Computed values

Calculations on strontium iridium nitride (Sr$_{2}$IrN) (space group P4/mmm, #123) with r2SCAN+rVV10 yield an interband ε2 (0.5 eV) of 15, an interband ε2 (0.75 eV) of 14, an interband ε2 (1 eV) of 11, an interband ε2 (1.25 eV) of 11, an interband ε2 (1.5 eV) of 5.8 and an interband ε2 (2 eV) of 8.0.